DFT results

When a Si atom (bonded to 2 Cl, and to 3 Ru of the surface) of intact adsorbed SiCl2 on bare Ru(0001) (coverage 0.99 per nm²) is calculated with r2SCAN ΔSCF on r2SCAN+rVV10 geometries (remark: not checked against measurements; at best metastable, as a reacted form is lower), the core-level Si 2p3/2 binding-energy shift (relative to Si bonded to 2 Cl in gaseous SiCl2, after adding the adsorbate-free surface's work function) is -4.10 eV, the initial-state part of the Si 2p3/2 shift (relative to Si bonded to 2 Cl in gaseous SiCl2, after adding the adsorbate-free surface's work function) is -0.33 eV and the final-state (screening) part of the Si 2p3/2 shift (relative to Si bonded to 2 Cl in gaseous SiCl2, after adding the adsorbate-free surface's work function) is -3.77 eV.
We ran ωB97M-V/SMD//B3LYP-D4 on the aqueous cleavage of the Si-O bond of Si(NH2)(OH)2-OSiH3 (a cluster model of silicon oxynitride) by HF2⁻ (3 further explicit waters, etchant at 1 mol/L, associative path) (remark: this method missed its lab check; the change with temperature is unreliable; probably overstates the barrier, as another protonated group would leave first) and found that its Gibbs energy barrier at 80 °C (largest rise from the reactants or any minimum reached first) is 60.9 kJ/mol and its log10 of the Eyring rate per bond in s⁻¹ (80 °C, 1 mol/L of etchant) is 3.9.
When CpH on Rh(211) is calculated with optB88-vdW//rev-vdW-DF2 (remark: the same calculation in rev-vdW-DF2 missed its lab check), the adsorption energy (negative if bound) is -2.72 eV and the formation energy (against CH4(g) and H2(g)) is 3.26 eV.
When the aqueous reaction with reactants HF and SiH(NH2)2(SiH3) and products SiHF(NH2)2 and SiH4 (undissociated solutes at 1 mol L⁻¹ in pure water, no explicit solvent molecules) is calculated with ωB97M-V/SMD//B3LYP-D4 (remark: checked against only a few measurements; the continuum hydrates HF too weakly), the Gibbs energy of reaction at 25 °C is -168.8 kJ/mol and the electronic energy of reaction is -163.7 kJ/mol.
When the elementary step CHC(O)O* + * → CC(O)O* + H* on Mo(110) is calculated with harmonic transition-state theory on rev-vdW-DF2 (remark: this method missed its lab check on barriers), the log10 of the forward rate constant in s⁻¹ (200 °C) is 5.7, the log10 of the forward rate constant in s⁻¹ (300 °C) is 6.9, the log10 of the forward rate constant in s⁻¹ (400 °C) is 7.7 and the log10 of the backward rate constant in s⁻¹ (300 °C, per site at unit coverages) is 4.5.
When the reaction O-H* + Ru(tmm)(CO)3 → O-Ru(CO)3(tmm·H)* (Ru(tmm)(CO)3 = tricarbonyl(trimethylenemethane)ruthenium) at a full inhibitor layer of acetic acid (bound by AcOH + OH* → C2H3O2* + H2O; 3.9 per nm²), less one molecule per cell, on a-Ta2O5 slab with 4.7 surface OH per nm² (1.27 nm² slab cell, gas phase at 10 Pa) is calculated with transition-state theory on rev-vdW-DF2//r2SCAN+rVV10 (remark: not checked against measurements; one patch of a glass that a learned potential made; the slab has a lower form; with estimated vibrations), the Arrhenius activation energy of the reaction from the adsorbed state (250 °C) is 0.97 eV, the log10 of the rate constant of the reaction from the adsorbed state in s⁻¹ (250 °C) is 3.3, the log10 of the reverse rate constant in s⁻¹ (250 °C) is 8.4 and the log10 of the forward rate per site in s⁻¹, ignoring the reverse reaction (250 °C) is -1.5.
When a surface O atom (bonded to H and Si, and to Ta of the adsorbate; level with the adsorbate-free surface's top heavy atom) beside the adsorbed product of the step O-TaCl4* + H2O → O-TaCl3(OH)* + HCl (earlier: TaCl5 binds at O-H and loses Cl as HCl) on α-cristobalite SiO2(101) with 4.9 single silanols per nm² (coverage 0.61 per nm²) is calculated with r2SCAN on r2SCAN+rVV10 geometries (remark: the product may have lower forms), the Bader charge of O (ground state) is -1.45 e and the Bader charge of O (with the core hole, counting its charge) is -0.88 e.
When an O atom (bonded to 2 In and 1 Ga; 2.95 Å from the defect) at an O vacancy holding two H (charge 0; as two H on metals; the missing O was bonded to 2 In and 2 Zn; nearest metals Zn at 1.8 Å, Zn at 2.0 Å, In at 2.2 Å, Ga at 3.4 Å and Ga at 3.5 Å) in amorphous InGaZnO4 (cooled at 270 K/ps) is calculated with HSE06 on r2SCAN geometries (remark: such values missed their lab check; a learned potential made the glass; includes a lasting rearrangement of the glass), the quadrupole coupling C_Q of ¹⁷O is 4.93 MHz.
We ran harmonic transition-state theory on RPBE//rev-vdW-DF2 on the elementary step TiI* → Ti* + I* on the (0001) surface of Ti5Si3 with mixed Si/Ti termination (remark: its magnetic state may differ from rev-vdW-DF2's; the saddle has no imaginary mode on a rigid slab) and found that its log10 of the forward rate constant in s⁻¹ (200 °C) is 10.5, its log10 of the forward rate constant in s⁻¹ (300 °C) is 10.8 and its log10 of the forward rate constant in s⁻¹ (400 °C) is 11.0.
When a vacuum-separated ZrO2 (011) slab containing 8 cation planes and constructed from the non-centrosymmetric orthorhombic structure (space group Pca2_1) (P ∥ c, 3 H2O(ads) per face and 1 H⁺ transferred (+ face → − face) per 38 Å² cell) is calculated with r2SCAN+rVV10 (remark: not checked against measurements), the change from the bulk in the spacing between cation layers 7 and 8 (counted from the polarization's positive face) is -4.4 %.
We ran DFT (PBEsol) on P42/nmc tetragonal HfO2 containing 12.5% titanium on the metal sites (epitaxially strained to the (001) plane of the polar phase at +2% biaxial strain, in its own lowest-energy orientation, single Hf28Ti4O64 SQS) (remark: not checked against measurements; the tetragonal cell is distorted, and is tetragonal only on average) and found that its mean optical permittivity is 5.22.
We ran PBEsol ΔSCF on r2SCAN+rVV10 geometries on a surface Hf atom (bonded to 6 O; 0.9 Å below the adsorbate-free surface's top heavy atom) beside reacted HCl (split into Cl (on Hf) and H (on O)) on HfO2(001) (monoclinic, clean surface) (surface concentration Γ = 0.95 nm⁻²) (remark: its lab check passed, but had no case like this; the surface is metastable, as it has a lower form; its calibration, in a metal, may not carry over; other products may be lower; less sure for a transition metal in a compound) and found that its core-level Hf 4f7/2 binding energy (from the vacuum level of the adsorbate-free surface, calibrated to one measured line) is 21.81 eV.
We ran DFT (r2SCAN) on a V_O defect in the Ti3AlC(001)–a-HfO2–Ti3AlC(001) sandwich (distance to the outermost electrode plane 1.8 Å, interface 1, neighbours: 1 Al, 2 Hf, sheet density 7.2×10¹³ cm⁻²) (remark: one site in one model; not checked against measurements) and found that its formation energy at the electrode's Fermi level (against O2 molecules) is 5.65 eV, its scavenging energy to move this site's O into the electrode (negative if favourable) (between the electrode's inner atoms) is 1.28 eV, its scavenging energy to move this site's O into the electrode (negative if favourable) (in a vacancy of C that the electrode already has) is -0.21 eV and its energy to move this site's O to the nearer interface (negative if favourable) is 0.73 eV.
When a free pair of neutral boron and scandium atoms (lowest state found, V(r)/(Z_1Z_2e²/4πε_0r)) is calculated with scalar-relativistic r2SCAN (remark: not checked against measurements), the screening function (0.8 Å apart) is 0.0316, the screening function (0.9 Å apart) is 0.0204, the screening function (1 Å apart) is 0.0130, the screening function (1.1 Å apart) is 0.00839, the screening function (1.2 Å apart) is 0.00541 and the screening function (1.3 Å apart) is 0.00332.
We ran DFT (r2SCAN) on an O atom (bonded to 3 In and 1 Ga; 3.62 Å from the defect) at interstitial H (charge -1; as H on metal; nearest metals Ga at 1.5 Å, In at 1.9 Å, In at 3.1 Å, Ga at 3.2 Å and Ga at 3.2 Å) in amorphous InGaO_x (In/Ga = 1/1) (remark: not checked against measurements; a learned potential made the glass; usually not the lowest form at this charge; without the cell's charged background, about 0.2 eV higher per unit of positive charge; with the core hole its sign may differ) and found that its initial-state O 1s binding-energy shift (relative to its element's mean in the defect-free film) is 0.21 eV and its initial-state O 1s binding-energy shift (relative to the same atom without the defect) is -0.24 eV.
We ran r2SCAN+rVV10 on single V atom on freestanding 1H-MoS2 monolayer with two adjacent S column vacancies (four S atoms missing) (in the ground-state configuration) and found that its distance from the sheet's mid-plane is 1.67 Å, its Bader charge of V is 1.04 e, its Hirshfeld moment of V is 0.09 μB, its net spin moment is 1 μB, its shortest V-S distance is 2.29 Å and its shortest V-Mo distance is 2.31 Å.
We ran PW6B95-D3(BJ)//ωB97X-D3(BJ) on the product complex for the gas-phase ligand-exchange reaction NbF5 + SiH(CH3)3 → NbHF4 + SiF(CH3)3 (spin-zero state) (remark: not checked against measurements) and found that its enthalpy at 298 K relative to the separated reactants is -33.0 kJ/mol.
When the band of the bend of SiH bonded to three Si (2 modes per cell) at the reacting site after the step SiH3CH3(g) → SiH2CH3* + H* (at the two atoms of one dimer (bare Si and bare Si)) on clean, 2×1-reconstructed (001) face of silicon (in-plane cell area of 2.4 nm²) is calculated with r2SCAN+rVV10 (remark: the product may have lower forms), the harmonic wavenumber (intensity-weighted mean) is 619 cm-1 and the harmonic wavenumber with D in place of H is 465 cm-1.
When the nitrogen interstitial in ferroelectric LiNbO3 (R3c, #161) is calculated with hybrid DFT (HSE06) (remark: this charge state isn't settled), the distance from the N atom to its nearest neighbour, O (charge +5) is 1.24 Å, the distance from the N atom to its nearest neighbour, O (charge +2) is 1.35 Å, the distance from the N atom to its nearest neighbour, O (charge 0) is 1.29 Å, the distance from the N atom to its nearest neighbour, O (charge -1) is 1.42 Å and the distance from the N atom to its nearest neighbour, Nb (charge -3) is 2.05 Å.
When an In atom (neighbours O at 2.06, 2.12, 2.14 and 2.38 Å; nearest metal Zn at 2.93 Å; 1.84 Å from the defect) with the most spin in its sphere at an O vacancy (charge +1; the missing O was bonded to 3 In; nearest metals In at 1.8 Å, In at 2.3 Å, In at 3.4 Å, In at 3.6 Å and In at 3.7 Å) in amorphous InZnO_x (In/Zn = 2/1) is calculated with LAK on r2SCAN geometries (remark: a learned potential made the glass; it may ionize in a larger cell; this form is never the stable one in HSE06), the net s spin on the atom (in its PAW sphere) is 0.124 electrons, the net p spin on the atom (in its PAW sphere) is 0.083 electrons and the net d spin on the atom (in its PAW sphere) is -0.001 electrons.
When layered hexagonal (held flat) GaN with Ca on 12.5% of the cation sites and Zr on 12.5% of the cation sites (stress-free, one quasi-random Ga36Ca6Zr6N48 cell) is calculated with r2SCAN+rVV10 (remark: not checked against measurements), the energy relative to the wurtzite phase is 277.1 meV per formula unit.
When hydrolysis of the Si–O bond in the SiO2 cluster model Si(OH)3-OSi(OH)3 by H2O in aqueous solution (+3 explicit H2O, pure H2O, associative) is calculated with r2SCAN-D4/SMD//B3LYP-D4 (remark: this method missed its lab check), the Gibbs energy barrier at 25 °C (largest rise from the reactants or any minimum reached first) is 75.2 kJ/mol and the log10 of the Eyring rate per bond in s⁻¹ (25 °C, in pure water) is -0.4.
We ran hybrid DFT (HSE06) on interstitial C in wurtzite GaN (P63mc) (remark: a lower state may be missing; the host's gap may be too narrow; this method missed its lab check) and found that its transition level above valence band (0/-1) is 2.99 eV and its transition level below conduction band (0/-1) is 0.22 eV.
We ran r2SCAN+rVV10 with HSE06 band edges on the titanium interstitial in wurtzite CdS (P6_3mc, #186) (optimal growth conditions for doping, Ti at -1.84 eV on a chemical-potential scale where the pure element is 0) (remark: not converged with the cell's size; a lower state may be missing; not checked against measurements) and found that its formation energy with Fermi level at valence band top (charge +1) is 1.35 eV.